DFT results

crystal; system; theory; remark; result
H-Si(110) surface with each top Si atom singly terminated; etch step (*Si)(*SiH)2Si(OH) + H2O(g) → (*SiH)2Si(OH)2 + *SiH (H2O breaking the Si-Si back bond), 1.25 nm² slab model; r²SCAN+rVV10; not checked against measurements; "ΔE_ads prior to reaction (< 0 when bound) -0.40 eV; product energy relative to the separated reactants -0.53 eV"
gaseous Fe(CO)3(OH2)⁻; in loosely held pieces, anion of: aquatricarbonyliron; ωB97M-V//ωB97X-D3(BJ); a ground state's spin is unsure; ground-state multiplicity 2